First-principles data

## Ti$_2$W$_{10}$Al$_3$Cu [Fmm2], +3% biaxial strain in the (001) plane
r2SCAN results
longest Cu bond length in the first coordination shell: 2.845 angstrom
relative change in the (001) interplanar spacing: -1.726 %

## Au$_8$Ag$_3$ [C2/m], +1.5% biaxial strain in the (001) plane
PBEsol results
remark: doubtful: the k-mesh, or the interpolation on it, may be too coarse
D(E) averaged from about 0.4 eV below to about 0.4 eV above E$_F$: 0.269 states/eV per atom